{"formula": "K₂CdSnO₄", "sg": "C2", "xc": "a fit to the RPA's screening (on r²SCAN's bands)", "range-separation parameter of the model dielectric function [Å⁻¹]": 1.33}
{"formula": "Ca₅Ni₉P₇", "sg": "P6̄", "xc": "r²SCAN+rVV10", "volumetric mass density [g/cc]": 4.92, "E_compound − E_competing phases [meV per atom]": 73, "E_coh [eV atom⁻¹]": 4.66, "DOS(E_F) [per eV per atom]": 0.59}
{"formula": "KCrO2", "sg": "P63/mmc", "xc": "r²SCAN", "volumetric mass density [g/cc]": 4.29, "E_compound − E_competing phases [meV per atom]": -54, "E_coh [eV atom⁻¹]": 4.66}
{"formula": "hexagonal GeO₂", "observed": "band gap 6.6 eV (hexagonal, quartz type)", "xc": "DD-r²SCANH with spin-orbit coupling", "calculated bandgap energy [eV]": 7.5}
{"formula": "Co₃Pd₅", "sg": "P4/mmm", "case": "(103) surface plane", "xc": "RPBE", "work function φ [eV]": 4.6}
{"formula": "La₄AsTe₇", "sg": "P4̄m2", "xc": "r²SCAN+rVV10", "cell volume per atom [A^3/atom]": 31}
{"formula": "HgZrS₂", "sg": "P1̄", "case": "(100) surface plane", "xc": "r²SCAN+rVV10", "surface formation energy [J m-2]": 0.2}
{"formula": "BaTi5O11", "sg": "P21/c", "case": "interstitial Zn", "xc": "the study of a defect (r²SCAN, against HSE06's band edges, with one trapped carrier's self-interaction removed)", "defect formation energy at mid-gap under the most favorable growth conditions [eV]": -2.35, "interstitial formation energy at mid-gap (elemental reference) [eV]": -2.35}
{"formula": "TaNiSi", "sg": "Pnma", "case": "(013) surface plane, spin-unpolarized", "xc": "r²SCAN+rVV10", "work function φ [eV]": 4.6}
{"formula": "Nb₃Ni", "sg": "Fm3̄m", "xc": "r²SCAN+rVV10", "modulus of rigidity [GPa]": 71, "Young's modulus E [GPa]": 189}
{"formula": "LaIn₃S₆", "sg": "P2₁/m", "xc": "r²SCAN+rVV10", "modulus of rigidity [GPa]": 29, "Young's modulus E [GPa]": 78}
{"formula": "Zr₄BN", "sg": "Imma", "xc": "GGA-PBEsol", "B_0 [GPa]": 127}
{"formula": "TiWNi₆", "sg": "Pmm2", "xc": "r²SCAN", "volumetric mass density [g/cc]": 10.53, "E_compound − E_competing phases [meV per atom]": 14, "E_coh [eV atom⁻¹]": 5.32, "DOS(E_F) [per eV per atom]": 0.71}
{"formula": "Li₃FeHP₂O₈", "sg": "P1̄", "xc": "r²SCANh", "band gap calculated with the r2SCANh hybrid functional [eV]": 3.13, "E_g,dir − E_g (r2SCANh) [eV]": 0.02}
{"formula": "Tl2Mg(CO3)2", "sg": "R-3m", "xc": "HSE06", "calculated bandgap energy [eV]": 4.7}
{"formula": "ScCu4Zn8", "sg": "I4/mmm", "case": "interstitial H", "xc": "r²SCAN", "binding energy of a single interstitial H atom [eV]": -0.41, "lattice volume expansion due to a single hydrogen interstitial [Å³]": 2.8, "change in the cell's net magnetic moment due to a single hydrogen interstitial [μB]": 0.00}
{"formula": "Ni₂V₄O₉", "sg": "P3̄c1", "xc": "r²SCAN", "site magnetic moment (max.) [μB]": 1.53, "spontaneous magnetization [T]": 0.16, "energy of the lowest non-ferromagnetic order relative to the ferromagnetic state [meV per magnetic atom]": -49}
{"formula": "LuTiTaO₆", "sg": "Pna2₁", "xc": "r²SCAN", "volumetric mass density [g/cc]": 8.07, "E_compound − E_competing phases [meV per atom]": -6, "E_coh [eV atom⁻¹]": 7.24}
{"formula": "Ba₇Mn₆O₁₉", "sg": "C2/m", "xc": "r²SCAN", "site magnetic moment (max.) [μB]": 2.40, "spontaneous magnetization [T]": 0.00, "energy of the lowest non-ferromagnetic order relative to the ferromagnetic state [meV per magnetic atom]": -76}
{"formula": "ZrB₁₂", "sg": "Fm3̄m", "case": "(110) surface plane", "xc": "r²SCAN+rVV10", "surface formation energy [J m-2]": 2.9}
{"formula": "In₂SbP", "sg": "P4̄m2", "xc": "r²SCAN", "B_0 [GPa]": 54}
{"formula": "CaTi5O11", "sg": "Pnma", "case": "ion: Cu, by: interstitial, directions: 1", "xc": "a search for hops corrected in HSE06 (with a learned potential, which alone relaxed some or all structures)", "remark": "here with no correction for the supercell's size", "copper interstitial migration energy along the most favorable pathway (HSE06) [eV]": 0.74}
{"formula": "InAsTe", "sg": "Pnma", "xc": "HSE06", "calculated bandgap energy [eV]": 0.7}
{"formula": "Zr₃AsN", "sg": "Cmcm", "case": "(010) surface plane", "xc": "r²SCAN", "work function φ [eV]": 4.5}